Computed values

formula, symmetry, case, functional, remark, result
rhombohedral Hf2Zr2N3, R3m, -, MACE-MPA-0 (machine-learned potential), -, lowest optical-branch frequency at the BZ center (negative for an imaginary mode) 71.96 cm^-1
cubic ordered Mg0.75Cd0.25O, Pm-3m, "+2% biaxial strain in (001), no Poisson relaxation", DFT-PBEsol, -, lowest optical-branch frequency at the BZ center (negative for an imaginary mode) 132.3 cm^-1; mean electronic dielectric constant ε_∞ 4.049; orientationally averaged refractive index in the long-wavelength limit 2.012; signed birefringence (n_ε − n_ω) -0.010
hexagonal MnSe, P6_3/mmc, under biaxial strain of +1% in the (10-10) plane, MACE-MPA-0 (machine-learned potential), -, lowest optical-branch frequency at the BZ center (negative for an imaginary mode) 104.1 cm^-1
MoS2, -, sheet, PET-MAD-S 1.6 (machine-learned potential), -, lowest optical-branch frequency at the BZ center (negative for an imaginary mode) 257.1 cm^-1
rhombohedral KLuS2, R-3m, at p = 0.5 GPa, DFT-PBE, -, lowest optical-branch frequency at the BZ center (negative for an imaginary mode) 96.40 cm^-1
orthorhombic B3AlN2Sb2, Pmm2, -, PET-OMAD-S (machine-learned potential), -, lowest optical-branch frequency at the BZ center (negative for an imaginary mode) 47.67 cm^-1
tetragonal PtPd2, I4/mmm, same cell size and shape as PtNi2, MACE-MPA-0 (machine-learned potential), -, lowest optical-branch frequency at the BZ center (negative for an imaginary mode) 177.3 cm^-1
lonsdaleite Ge, -, -, DFT-PBEsol, -, lowest optical-branch frequency at the BZ center (negative for an imaginary mode) 40.47 cm^-1
tetragonal Ca3CdO4, P4/mmm, -, SevenNet-l3i5 (machine-learned potential), -, lowest optical-branch frequency at the BZ center (negative for an imaginary mode) 97.23 cm^-1
monoclinic TaW4, C2/m, -, EAM (force field), -, lowest optical-branch frequency at the BZ center (negative for an imaginary mode) 101.4 cm^-1
orthorhombic ordered Mg0.5Cd0.5BC, Pmm2, -, PET-OMat-S (machine-learned potential), doubtful: it relaxed to a cell whose proportions differ from the given one's by over 8%, lowest optical-branch frequency at the BZ center (negative for an imaginary mode) -125.8 cm^-1
monoclinic In4Ga2P3As3, Cm, -, PET-OMat-S (machine-learned potential), -, lowest optical-branch frequency at the BZ center (negative for an imaginary mode) 45.60 cm^-1
GeSiO4, Pmn21, +1.5% shear strain between [001] and [100], DFT-PBEsol, -, lowest optical-branch frequency at the BZ center (negative for an imaginary mode) 177.7 cm^-1
tetragonal Na4BaS2Cl2, P4/mmm, -, PET-MAD-S 1.6 (machine-learned potential), -, lowest optical-branch frequency at the BZ center (negative for an imaginary mode) 13.61 cm^-1
orthorhombic ordered Si0.5Ge0.5, Imm2, under biaxial strain of +2% in the (001) plane, DFT-PBE, -, lowest optical-branch frequency at the BZ center (negative for an imaginary mode) 63.75 cm^-1
cubic NdRuO3, Pm-3m, -, SevenNet-0 (machine-learned potential), -, lowest optical-branch frequency at the BZ center (negative for an imaginary mode) -256.5 cm^-1
tetragonal ordered In0.5Ga0.5N, P-4m2, under biaxial strain of -1% in the (001) plane, DFT-PBE, -, lowest optical-branch frequency at the BZ center (negative for an imaginary mode) 142.1 cm^-1
Mg4TiSiO8, F-43m, -, MACE-MPA-0+D3(BJ) (machine-learned potential), -, lowest optical-branch frequency at the BZ center (negative for an imaginary mode) 180.4 cm^-1
CuPt-ordered GaP0.5As0.5, -, under biaxial strain of +0.75% in the (0001) plane, GFN1-xTB (tight binding), -, lowest optical-branch frequency at the BZ center (negative for an imaginary mode) 59.16 cm^-1
BaZrGa2Pb2, Amm2, -, PET-OMat-S (machine-learned potential), -, lowest optical-branch frequency at the BZ center (negative for an imaginary mode) 29.96 cm^-1
tetragonal AgIn, P4/mmm, under biaxial strain of +1% in the (100) plane, DFT-PBEsol, -, lowest optical-branch frequency at the BZ center (negative for an imaginary mode) 74.47 cm^-1
Pd2Si, P63/mmc, -, SevenNet-0 (machine-learned potential), -, lowest optical-branch frequency at the BZ center (negative for an imaginary mode) -86.24 cm^-1
cubic Si3C5, P-43m, under biaxial strain of -2.25% in the (001) plane, DFT-r2SCAN, -, lowest optical-branch frequency at the BZ center (negative for an imaginary mode) 397.0 cm^-1
CsCl-type PdAl, -, under biaxial strain of -0.5% in the (110) plane, DFT-PBEsol, -, lowest optical-branch frequency at the BZ center (negative for an imaginary mode) 236.8 cm^-1